Simulation summary

[r2SCAN] low-density non-crystalline InGaZnO4 (mass density 5.24 g/cm³), O atom (of a hydroxyl; neighbours Ga at 1.86 Å (which has 4 O), Ga at 1.93 Å (4 O); H at 0.997 Å; 1.0 Å from the defect) at interstitial H (charge +1; as a hydroxyl; nearest metals Ga at 2.4 Å, Ga at 2.5 Å, Zn at 2.9 Å, Zn at 3.1 Å and Ga at 3.2 Å) (remark: not checked against measurements; a learned potential made the glass; without the cell's charged background, about 0.2 eV higher per unit of positive charge; with the core hole its sign may differ): initial-state oxygen 1s core-electron binding energy minus its mean value in the film without defects = 0.96 eV, defect-induced initial-state shift in the O 1s binding energy of the same atom = 1.17 eV
[r2SCAN] amorphous oxide with a metal composition of In:Ga:Zn = 1:3:6, O atom (bonded to 1 Ga and 3 Zn; 3.52 Å from the defect) at an O vacancy holding one H (charge -1; as H on metal; the missing O was bonded to 1 In, 1 Ga and 2 Zn; nearest metals Ga at 1.9 Å, Zn at 2.0 Å, Zn at 2.3 Å, In at 2.9 Å and Zn at 3.5 Å) (remark: not checked against measurements; a learned potential made the glass; it may ionize in a larger cell; metals trap two of the electrons, and in HSE06 such forms are almost never as stable as charge +1; without the cell's charged background, about 0.2 eV higher per unit of positive charge; with the core hole its sign may differ): initial-state oxygen 1s core-electron binding energy minus its mean value in the film without defects = 0.56 eV, defect-induced initial-state shift in the O 1s binding energy of the same atom = 0.01 eV
[r2SCAN] In-Ga-O in the amorphous phase (In:Ga at. ratio 1:1), O atom (bonded to 1 In and 2 Ga; 3.60 Å from the defect) at interstitial H (charge +1; as a hydroxyl; nearest metals Ga at 2.5 Å, Ga at 2.7 Å, In at 2.7 Å, In at 2.7 Å and Ga at 2.8 Å) (remark: not checked against measurements; a learned potential made the glass; without the cell's charged background, about 0.2 eV higher per unit of positive charge; with the core hole its sign may differ): initial-state oxygen 1s core-electron binding energy minus its mean value in the film without defects = -0.35 eV, defect-induced initial-state shift in the O 1s binding energy of the same atom = 0.14 eV
[r2SCAN] amorphous Ga-Zn oxide (Ga:Zn = 2:1), O atom (bonded to 1 Ga and 3 Zn; 3.75 Å from the defect) at interstitial H (charge -1; as H on metal; nearest metals Zn at 1.7 Å, Zn at 1.8 Å, Zn at 1.9 Å, Ga at 3.1 Å and Ga at 3.5 Å) (remark: not checked against measurements; a learned potential made the glass; usually not the lowest form at this charge; includes a lasting rearrangement of the glass; without the cell's charged background, about 0.2 eV higher per unit of positive charge; with the core hole its sign may differ): initial-state oxygen 1s core-electron binding energy minus its mean value in the film without defects = -0.58 eV, defect-induced initial-state shift in the O 1s binding energy of the same atom = 0.04 eV
[r2SCAN] amorphous oxide with a metal composition of In:Ga:Zn = 4:2:3, O atom (bonded to 1 In, 1 Ga and 2 Zn; 3.16 Å from the defect) at an O vacancy (charge 0; the missing O was bonded to 1 In, 1 Ga and 2 Zn; nearest metals Ga at 1.7 Å, Zn at 1.9 Å, Zn at 2.0 Å, In at 2.9 Å and Ga at 3.2 Å) (remark: not checked against measurements; a learned potential made the glass; with the core hole its sign may differ): initial-state oxygen 1s core-electron binding energy minus its mean value in the film without defects = -0.15 eV, defect-induced initial-state shift in the O 1s binding energy of the same atom = -0.04 eV
[r2SCAN] amorphous In-Ga-Zn oxide (In:Ga:Zn = 1:2:1), O atom (bonded to 1 In, 1 Ga and 1 Zn; 1.69 Å from the defect) at interstitial H (charge -1; as a hydroxyl; nearest metals Zn at 2.3 Å, Zn at 2.4 Å, Ga at 2.5 Å, In at 2.7 Å and In at 3.0 Å) (remark: not checked against measurements; a learned potential made the glass; metals trap two of the electrons, and in HSE06 such forms are almost never as stable as charge +1; without the cell's charged background, about 0.2 eV higher per unit of positive charge; with the core hole its sign may differ): initial-state oxygen 1s core-electron binding energy minus its mean value in the film without defects = -0.19 eV, defect-induced initial-state shift in the O 1s binding energy of the same atom = 0.19 eV
[r2SCAN] Ga2O3 with an amorphous structure, O atom (bonded to 3 Ga; 3.84 Å from the defect) at interstitial H (charge -1; as a hydroxyl; nearest metals Ga at 2.4 Å, Ga at 2.4 Å, Ga at 2.8 Å, Ga at 3.2 Å and Ga at 3.4 Å) (remark: not checked against measurements; a learned potential made the glass; metals trap two of the electrons, and in HSE06 such forms are almost never as stable as charge +1; includes a lasting rearrangement of the glass; without the cell's charged background, about 0.2 eV higher per unit of positive charge; with the core hole its sign may differ): initial-state oxygen 1s core-electron binding energy minus its mean value in the film without defects = 0.32 eV, defect-induced initial-state shift in the O 1s binding energy of the same atom = 0.23 eV
[r2SCAN] amorphous oxide with a metal composition of In:Ga:Zn = 3:1:1, O atom (bonded to 1 In, 1 Ga and 1 Zn; 2.86 Å from the defect) at an O vacancy holding one H (charge -1; as H on metal; the missing O was bonded to 3 In; nearest metals In at 1.8 Å, In at 2.0 Å, In at 2.5 Å, Zn at 2.6 Å and In at 3.6 Å) (remark: not checked against measurements; a learned potential made the glass; metals trap two of the electrons, and in HSE06 such forms are almost never as stable as charge +1; without the cell's charged background, about 0.2 eV higher per unit of positive charge; with the core hole its sign may differ): initial-state oxygen 1s core-electron binding energy minus its mean value in the film without defects = -0.91 eV, defect-induced initial-state shift in the O 1s binding energy of the same atom = -0.12 eV
[r2SCAN] amorphous oxide with a metal composition of In:Ga:Zn = 5:1:6, O atom (bonded to 2 In and 1 Zn; 3.79 Å from the defect) at interstitial H (charge -1; as a hydroxyl; nearest metals Zn at 2.4 Å, Zn at 2.5 Å, In at 2.5 Å, Zn at 2.5 Å and In at 2.9 Å) (remark: not checked against measurements; a learned potential made the glass; metals trap two of the electrons, and in HSE06 such forms are almost never as stable as charge +1; includes a lasting rearrangement of the glass; without the cell's charged background, about 0.2 eV higher per unit of positive charge; with the core hole its sign may differ): initial-state oxygen 1s core-electron binding energy minus its mean value in the film without defects = -0.39 eV, defect-induced initial-state shift in the O 1s binding energy of the same atom = 0.00 eV
[r2SCAN] amorphous In-Ga-Zn oxide (In:Ga:Zn = 2:1:2), O atom (bonded to 2 In, 1 Ga and 1 Zn; to 1 In, 1 Ga and 1 Zn without the defect; 3.25 Å from the defect) at interstitial H (charge +1; as a hydroxyl; nearest metals Ga at 2.3 Å, Ga at 2.3 Å, Zn at 2.7 Å, In at 2.8 Å and Zn at 3.0 Å) (remark: not checked against measurements; a learned potential made the glass; without the cell's charged background, about 0.2 eV higher per unit of positive charge; with the core hole its sign may differ): initial-state oxygen 1s core-electron binding energy minus its mean value in the film without defects = -0.09 eV, defect-induced initial-state shift in the O 1s binding energy of the same atom = 0.44 eV
[r2SCAN] Ga-Zn-O in the amorphous phase (Ga:Zn at. ratio 1:5), O atom (bonded to 1 Ga and 2 Zn; 1.86 Å from the defect) at interstitial H (charge +1; as a hydroxyl; nearest metals Ga at 2.3 Å, Zn at 2.6 Å, Ga at 2.7 Å, Zn at 2.9 Å and Zn at 3.1 Å) (remark: not checked against measurements; a learned potential made the glass; without the cell's charged background, about 0.2 eV higher per unit of positive charge; with the core hole its sign may differ): initial-state oxygen 1s core-electron binding energy minus its mean value in the film without defects = -0.32 eV, defect-induced initial-state shift in the O 1s binding energy of the same atom = 0.26 eV
[r2SCAN] amorphous oxide with a metal composition of In:Ga:Zn = 5:1:3, O atom (bonded to 2 In and 1 Ga; 2.91 Å from the defect) at an O vacancy holding two H (charge 0; as two H on metals; the missing O was bonded to 3 In and 1 Zn; nearest metals In at 1.9 Å, In at 2.5 Å, In at 2.5 Å, Zn at 2.6 Å and In at 3.6 Å) (remark: not checked against measurements; a learned potential made the glass; with the core hole its sign may differ): initial-state oxygen 1s core-electron binding energy minus its mean value in the film without defects = -0.34 eV, defect-induced initial-state shift in the O 1s binding energy of the same atom = 0.00 eV